Relaxed structures from a DFT study of interstitial O near the interface of monoclinic ZrO2(001) on amorphous SiO2

They can include metastable forms and reference structures, such as a clean host or a free molecule. Learned potentials proposed many of the starting structures, and made any amorphous part.

A periodic cell (O357Si78Zr100, charge -1, net moment 1 μB), relaxed in HSE06:
535
Lattice="11.6852 11.6515 0 -11.4247 11.6515 0 0 0 26.6745" pbc="T T T"
O -0.937 1.847 0.138
O 0.543 4.125 0.096
O 2.901 8.711 0.147
O -3.527 8.91 0.126
O 8.023 8.905 0.13
O -8.056 11.424 0.101
O 3.504 11.426 0.111
O -0.806 13.499 0.146
O 0.687 15.776 0.089
O 3.029 20.364 0.119
O 1.184 6.815 0.236
O 1.319 18.464 0.228
O -5.181 15.836 0.346
O 6.365 15.848 0.354
O 0.604 9.393 0.534
O -8.619 13.954 0.534
O 2.943 13.958 0.54
O 0.733 21.04 0.525
O -1.816 5.363 0.563
O -3.9 11.933 0.646
O 7.65 11.937 0.637
O -1.681 17.004 0.557
Zr -5.786 11.497 0.684
Zr 5.764 11.496 0.7
O -6.081 7.099 0.817
O 5.457 7.08 0.877
Zr -1.458 9.086 1.01
Zr 3.685 18.485 1.018
Zr -1.333 20.738 1.003
Zr 3.531 6.828 1.054
Zr 0.812 2.259 1.274
Zr -3.718 4.53 1.283
Zr 0.949 13.905 1.276
Zr -3.581 16.169 1.276
Zr -2.218 12.448 1.438
Zr 9.329 12.46 1.423
Zr -6.633 14.87 1.423
Zr 4.922 14.874 1.435
Zr 0.145 5.646 1.625
Zr -9.112 10.189 1.579
Zr 2.457 10.191 1.602
Zr 0.281 17.292 1.62
Zr -4.679 8.058 1.701
Zr 6.876 8.056 1.712
O 3.672 4.913 1.797
O -10.199 11.981 1.809
O 1.361 11.98 1.821
O -3.026 14.361 1.846
O 8.53 14.377 1.837
O 3.813 16.586 1.804
O -5.628 9.823 1.911
O 5.932 9.82 1.921
O -0.811 7.428 2.047
O -0.679 19.074 2.041
O -1.347 10.791 2.433
O 10.202 10.801 2.41
O -5.913 13.119 2.384
O 5.649 13.128 2.394
O -3.752 6.228 2.497
O -3.619 17.868 2.483
O 0.921 3.827 2.583
O -8.239 8.452 2.603
O 3.334 8.46 2.634
O 1.055 15.471 2.581
O 8.714 8.738 2.748
O -0.622 1.767 2.779
O 1.765 6.335 2.821
O -2.849 8.737 2.75
O -7.653 11.051 2.816
O 3.921 11.058 2.823
O -0.492 13.41 2.783
O 1.876 17.977 2.833
O -5.056 15.685 2.86
O 6.503 15.699 2.873
O -1.126 5.182 3.265
O 1.27 9.83 3.3
O -3.224 12.215 3.31
O 8.342 12.242 3.29
O -7.854 14.525 3.267
O 3.704 14.531 3.268
O -0.997 16.824 3.261
O 1.394 21.479 3.288
O -5.618 7.657 3.524
O 5.986 7.672 3.572
Zr 2.661 4.655 3.744
Zr -11.192 11.666 3.694
Zr 0.368 11.665 3.706
Zr -4.211 13.962 3.734
Zr 7.351 13.978 3.745
Zr 2.795 16.309 3.748
Zr -1.833 18.696 3.748
Zr -1.963 7.047 3.758
Zr -6.666 9.437 3.788
Zr 4.923 9.454 3.821
Zr -2.805 10.398 4.129
Zr 8.759 10.426 4.107
Zr -7.418 12.717 4.056
Zr 4.153 12.72 4.071
Zr -0.598 3.401 4.198
Zr -5.175 5.753 4.212
Zr 1.818 8.02 4.179
Zr -0.464 15.045 4.193
Zr -5.053 17.382 4.192
Zr 1.922 19.666 4.162
O -2.61 3.08 4.544
O 4.37 5.441 4.495
O -4.827 10.109 4.5
O 6.752 10.179 4.48
O -9.462 12.442 4.452
O 2.097 12.449 4.452
O -2.476 14.7 4.541
O 4.506 17.085 4.522
O -0.21 7.62 4.604
O -0.096 19.271 4.606
O 10.632 10.668 5.041
O 1.319 3.682 5.143
O -0.926 10.664 5.075
O -5.527 12.982 5.059
O 6.037 13.016 5.071
O 1.444 15.334 5.14
O -3.132 17.632 5.134
O -3.274 6.009 5.154
O -7.89 8.337 5.191
O 3.695 8.326 5.216
O -0.284 1.5 5.379
O 2.115 6.13 5.448
O -2.491 8.46 5.417
O -7.117 10.808 5.388
O 4.448 10.824 5.395
O -0.159 13.134 5.386
O -4.74 15.431 5.415
O 6.815 15.481 5.435
O 2.235 17.781 5.45
O -2.378 20.107 5.43
O 1.393 9.064 5.945
O 8.384 11.49 5.912
O -7.799 13.716 5.942
O 3.751 13.74 5.937
O 1.505 20.706 5.943
O -0.965 4.451 5.989
O -3.202 11.416 5.952
O -0.841 16.076 5.992
O 6.028 6.518 6.099
O -5.546 6.672 6.089
Zr 1.617 1.75 6.343
Zr -5.211 11.051 6.34
Zr 1.748 13.4 6.34
Zr -2.997 4.113 6.399
Zr 3.98 6.413 6.435
Zr -0.582 8.692 6.392
Zr 6.407 11.061 6.382
Zr -2.866 15.715 6.385
Zr 4.096 18.069 6.426
Zr -0.477 20.345 6.406
Zr -1.437 12.073 6.745
Zr 10.125 12.112 6.737
Zr -6.068 14.422 6.749
Zr 5.485 14.444 6.75
Zr 0.792 5.115 6.824
Zr -3.785 7.422 6.831
O 6.435 8.944 6.848
Zr -8.43 9.744 6.784
Zr 3.178 9.742 6.801
Zr 0.907 16.766 6.829
Zr -3.641 18.996 6.784
O -9.397 11.538 7.083
O 2.166 11.545 7.082
O 4.399 4.56 7.181
O -4.762 9.211 7.153
O -2.365 13.906 7.189
O 9.192 13.957 7.178
O 4.541 16.245 7.192
O -0.126 6.921 7.279
O -0.011 18.569 7.289
O -0.473 22.043 7.606
O -0.598 10.377 7.675
O -5.188 12.716 7.69
O 6.37 12.777 7.689
O 1.661 3.402 7.755
O -2.914 5.733 7.816
O -7.536 8.042 7.805
O 4.019 8.016 7.834
O 1.781 15.049 7.753
O -2.789 17.331 7.78
O 0.133 1.313 7.992
O -6.722 10.599 7.976
O 4.781 10.616 7.993
O 0.246 12.945 8.003
O -4.341 15.29 8.025
O 7.223 15.343 8.042
O 2.485 5.957 8.078
O -2.103 8.261 8.086
O 7.382 10.24 8.075
O 2.605 17.618 8.083
O -2.003 19.88 8.118
O 2.01 9.381 8.533
O -2.552 11.732 8.549
O 2.122 21.026 8.536
O 9.151 11.865 8.62
O -7.12 14.107 8.585
O 4.422 14.118 8.576
O -0.313 4.758 8.662
O -4.846 7.105 8.725
O 6.737 7.089 8.682
O -0.189 16.398 8.662
Zr -10.518 11.188 8.921
Zr 1.117 11.208 8.928
Zr 3.351 4.25 9.024
Zr -5.844 8.887 8.992
Zr 5.836 8.935 8.97
Zr -3.456 13.533 8.954
Zr 8.111 13.592 8.957
Zr 3.477 15.9 9.023
Zr -1.225 6.583 9.127
Zr -1.113 18.216 9.151
Zr -6.72 12.255 9.324
Zr 4.889 12.265 9.319
Zr 0.158 2.939 9.418
Zr -2.105 9.927 9.392
Zr 9.216 9.958 9.361
Zr 0.282 14.576 9.418
Zr -4.266 16.9 9.434
Zr -4.392 5.274 9.485
Zr 2.543 7.635 9.476
Zr 2.625 19.281 9.49
O -8.725 11.886 9.713
O 2.867 11.902 9.718
O -4.101 9.604 9.784
O -1.833 2.508 9.937
O -1.715 14.078 9.939
O -6.27 16.611 9.911
O 5.276 16.596 9.913
O 0.544 7.18 9.957
O 0.666 18.811 9.973
O 7.485 9.181 10.227
O -0.229 10.234 10.232
O -0.232 21.88 10.159
O -4.815 12.499 10.289
O 6.772 12.558 10.268
O 2.145 14.862 10.35
O 2.025 3.21 10.352
O -7.132 7.813 10.43
O 4.46 7.838 10.436
O -2.425 16.994 10.372
O -2.535 5.453 10.467
O 0.453 0.982 10.59
O -6.373 10.301 10.564
O 5.26 10.344 10.578
O 0.61 12.648 10.611
O -4.046 14.955 10.564
O 7.539 15 10.59
O 2.869 5.648 10.668
O 2.991 17.281 10.681
O -1.769 7.982 10.79
O -1.624 19.459 10.91
O 2.124 8.943 11.124
O -7.095 13.274 11.112
O 4.482 13.295 11.107
O 2.223 20.581 11.145
O -2.524 11.051 11.183
O 8.948 11.054 11.174
O -0.209 3.928 11.309
O -0.099 15.563 11.296
O -4.81 6.206 11.586
Zr -9.115 12.854 11.576
Zr 2.473 12.871 11.575
Zr -2.155 15.318 11.622
O -4.661 17.901 11.637
Zr -2.267 3.671 11.654
Zr 4.767 6.014 11.665
Zr 0.121 8.336 11.745
Zr -4.439 10.543 11.657
Zr 4.876 17.618 11.672
Zr 7.135 10.426 11.835
Zr 10.782 11.607 11.821
Zr -5.267 13.873 11.82
Zr 6.308 13.859 11.822
Zr 0.214 19.928 11.789
Zr -7.71 9.545 11.929
Zr 3.871 9.567 11.895
Zr -0.726 11.641 11.883
Zr 1.578 4.643 12.069
Zr 1.685 16.276 12.076
O -3.945 8.844 12.437
O -8.514 11.238 12.391
O 3.044 11.243 12.384
Zr -3.072 7.107 12.451
O -6.397 15.526 12.527
O 5.173 15.528 12.538
O 1.48 6.963 12.599
O 1.6 18.557 12.601
Zr -2.954 18.777 12.575
O -0.466 9.927 12.733
O -0.362 21.566 12.697
O 7.763 8.916 12.846
O 2.561 2.917 12.904
O -4.193 12.349 12.926
O -1.741 13.296 12.887
O 9.806 13.288 12.865
O 2.699 14.571 12.902
O -7.563 7.79 13.046
O 4.011 7.831 13.04
O 7.356 12.335 12.957
O -6.063 10.61 13.129
O 7.803 14.741 13.089
O -3.754 14.752 13.073
O -1.976 16.661 13.113
O -2.113 4.98 13.166
O -0.984 7.126 13.24
O 5.458 10.588 13.193
O -10.785 12.233 13.185
O 0.8 12.286 13.234
O 3.326 5.49 13.3
O 3.444 17.098 13.316
O -0.836 18.793 13.383
Si 2.737 6.974 13.61
O 4.919 13.261 13.646
Si -7.398 14.772 13.578
Si 4.162 14.776 13.583
Si 2.853 18.581 13.621
O 0.495 4.857 13.686
O -6.633 13.264 13.652
Si -3.147 13.377 13.691
Si 8.413 13.366 13.699
O 0.601 16.47 13.696
Si -0.868 5.638 13.987
Si -0.753 17.262 14.021
O 1.58 9.903 14.321
Si -6.385 11.713 14.265
Si 5.151 11.726 14.3
O 1.685 21.478 14.285
O -3.396 7.01 14.445
Si -10.783 11.288 14.484
Si 0.794 11.354 14.539
O -3.258 18.525 14.557
O 2.305 7.48 15.093
O 10.835 11.004 15.1
O -0.712 11.064 15.118
O -7.647 11.168 15.07
O 3.889 11.227 15.129
O -7.467 15.244 15.079
O 4.082 15.215 15.093
O 2.42 19.082 15.102
O 8.329 13.345 15.327
O -3.246 13.353 15.316
O -5.306 11.901 15.442
O 6.249 11.916 15.458
O -1.025 5.423 15.591
Si 1.627 8.87 15.581
O -0.94 16.973 15.613
Si 1.755 20.483 15.579
O -2.493 9.15 15.697
O 9.077 9.078 15.734
O -9.971 11.96 15.742
O 1.577 12.009 15.82
Si -3.233 7.703 15.875
Si -3.084 19.287 15.947
O 0.092 8.724 16.053
Si -1.102 9.835 16.108
O 0.239 20.354 16.103
Si -0.971 21.449 16.121
Si -8.662 11.181 16.303
Si -4.544 13.037 16.283
Si 7.025 13.047 16.291
Si 2.88 11.208 16.367
O -4.685 7.898 16.538
O -5.443 14.381 16.526
O 6.134 14.399 16.526
Si -6.829 15.243 16.548
O 6.893 7.858 16.605
Si 4.737 15.24 16.553
O -9.03 9.634 16.671
O 2.5 9.656 16.709
O 4.756 5.151 16.922
O 4.88 16.808 16.901
Si -1.187 5.867 17.132
O -2.427 6.894 17.055
O -2.264 18.497 17.127
Si -1.047 17.442 17.152
O -7.95 14.587 17.5
O 3.634 14.586 17.527
O 0.172 6.59 17.633
O -1.197 10.413 17.598
O 10.344 10.419 17.593
O -8.047 11.94 17.575
O 0.34 18.142 17.604
O -6.908 7.728 17.741
O 4.636 7.739 17.732
O 3.499 11.94 17.653
O -4.203 12.401 17.73
O 7.354 12.413 17.742
Si -5.405 8.355 17.89
Si 6.135 8.366 17.913
Si 4.221 6.195 18.043
O -5.181 9.946 17.992
O 6.359 9.959 17.975
Si 4.365 17.834 18.047
O -1.419 4.697 18.275
O 2.639 6.085 18.261
O -1.277 16.285 18.305
O 2.791 17.718 18.309
Si -8.369 13.31 18.377
Si 3.197 13.332 18.426
O 1.49 1.671 18.738
Si -4.467 11.17 18.776
Si 7.076 11.173 18.773
O 1.63 13.374 18.784
Si 1.192 6.437 18.866
Si 1.326 18.057 18.872
Si -1.407 10.712 19.155
Si 10.129 10.709 19.15
O -4.849 7.739 19.297
O 6.66 7.782 19.343
O 4.991 5.737 19.384
O -3.012 10.813 19.42
O 8.525 10.802 19.419
O 5.163 17.352 19.362
O -0.619 12.069 19.524
O 10.909 12.071 19.518
O 1.268 7.803 19.706
O -7.434 13.358 19.676
O 4.128 13.389 19.728
O 1.36 19.45 19.67
Si -0.749 4.409 19.755
O 0.631 5.258 19.822
Si -0.619 16.043 19.795
Si 0.38 1.472 19.903
O -5.535 11.515 19.939
O 6.007 11.515 19.935
Si 0.521 13.129 19.942
O 0.757 16.901 19.853
O -0.726 9.53 20.038
O -0.616 21.181 20.035
O -0.391 2.872 20.055
O -0.265 14.514 20.136
Si -5.36 6.473 20.159
Si 6.16 6.499 20.184
O -4.122 5.486 20.406
O -4.021 17.162 20.41
O -9.735 10.193 20.502
O 1.838 10.198 20.526
Si 0.715 9.019 20.585
Si 0.828 20.663 20.566
Si -6.595 12.456 20.708
Si 4.974 12.46 20.733
O -1.714 4.846 20.983
O -1.606 16.508 20.993
O -10.242 12.63 21.244
O 1.326 12.626 21.277
Si -3.173 5.019 21.623
O -6.031 6.87 21.589
O 5.502 6.884 21.621
Si -9.341 11.315 21.619
Si 2.233 11.315 21.647
O -7.739 11.642 21.56
O 3.833 11.645 21.588
O -5.639 13.436 21.551
O 5.956 13.418 21.571
Si -3.07 16.682 21.621
O 0.56 8.58 22.141
O -6.18 15.92 22.105
O 5.405 15.908 22.099
O 0.687 20.221 22.122
O -3.672 15.263 22.195
O 7.913 15.255 22.21
Si -5.181 14.69 22.435
Si 6.403 14.682 22.448
Si 5.079 5.765 22.71
Si 5.227 17.409 22.686
O -3.187 6.196 22.762
O -3.077 17.852 22.766
O -9.798 10.685 23.064
O 1.776 10.684 23.09
O 3.735 17.534 23.231
O 3.592 5.895 23.262
Si 0.791 9.426 23.5
Si 0.907 21.075 23.479
O -5.475 5.911 23.959
O -5.359 14.141 23.955
O 6.214 14.143 23.971
O -5.353 17.552 23.978
O -0.518 21.579 24.024
Si -4.063 6.656 24.066
O -0.631 9.931 24.052
Si -3.945 18.305 24.076
O -4.31 8.23 24.316
O 7.227 8.225 24.33
O -1.185 12.363 24.439
O 10.363 12.361 24.431
O -0.197 3.002 24.516
O 1.737 4.71 24.472
O -0.063 14.654 24.517
O 1.869 16.362 24.452
O -3.144 10.478 24.565
O 8.398 10.473 24.562
Si 3.245 5.206 24.696
O 1.376 8.496 24.684
O -7.869 13.109 24.673
O 3.695 13.107 24.68
Si 3.38 16.854 24.667
O 1.491 20.15 24.669
O -0.603 17.179 24.849
O -0.738 5.528 24.852
Si -1.626 10.865 24.893
Si 9.919 10.859 24.879
Si -6.593 14.103 24.98
Si 4.971 14.104 24.986
O -7.245 15.57 25.034
O 4.314 15.57 25.017
Si 0.35 4.385 25.163
Si 0.488 16.038 25.158
Si -0.343 1.619 25.296
Si -0.208 13.276 25.304
O -3.301 6.078 25.376
Si -4.159 9.481 25.359
Si 7.386 9.481 25.366
O -3.171 17.724 25.379
O -10.269 12.717 25.737
O 1.292 12.725 25.749
O -5.489 10.28 25.773
O 6.057 10.278 25.787
O 3.602 17.882 25.837
O 3.471 6.229 25.867
Si -1.763 6.26 25.863
Si -1.632 17.906 25.86
O -1.32 7.772 26.093
Si -8.638 12.752 26.061
Si 2.925 12.755 26.068
O -1.192 19.42 26.089
Si 1.405 8.299 26.287
Si 1.531 19.947 26.271
O -6.155 13.506 26.437
O 5.4 13.513 26.448
O 10.062 10.842 26.494
O -1.491 10.851 26.51
